DFT results

At the r2SCAN level, orthorhombic Th₂Cd₃Sn₃ intermetallic [Pmmm, no. 47] shows a volume-specific absorption cross-section σ_abs/V of a small sphere in H₂O (400–700 nm) of 20 μm²/μm³ and a volume-specific absorption cross-section σ_abs/V of a small sphere in H₂O (700–1350 nm) of 4.2 μm²/μm³.
According to r2SCAN, rhombohedral Ti₂FeCo₃ intermetallic [R3̄m, no. 166] has a volume-specific absorption cross-section σ_abs/V of a small sphere in H₂O (400–700 nm) of 11 μm²/μm³ and a volume-specific absorption cross-section σ_abs/V of a small sphere in H₂O (700–1350 nm) of 3.7 μm²/μm³.
At the r2SCAN level, hexagonal InNb₄S₈ (indium niobium sulfide) [P6₃/mmc, no. 194] shows a volume-specific absorption cross-section σ_abs/V of a small sphere in H₂O (400–700 nm) of 6.5 μm²/μm³ and a volume-specific absorption cross-section σ_abs/V of a small sphere in H₂O (700–1350 nm) of 4.8 μm²/μm³.
At the r2SCAN level, orthorhombic Pd₂SnSb (palladium tin antimonide) [Pmma, no. 51] shows a volume-specific absorption cross-section σ_abs/V of a small sphere in H₂O (400–700 nm) of 21 μm²/μm³ and a volume-specific absorption cross-section σ_abs/V of a small sphere in H₂O (700–1350 nm) of 4.6 μm²/μm³.